First-principles data

1. In6Ga2Te7S (Amm2): GGA-PBE mean atomic volume 31.4 Å3/atom
2. Pd$_{3}$PtGe$_{2}$Si$_{2}$ (Pm, #6): PET-MAD-S 1.6 (machine-learned potential) mean atomic volume 15.6 Å3/atom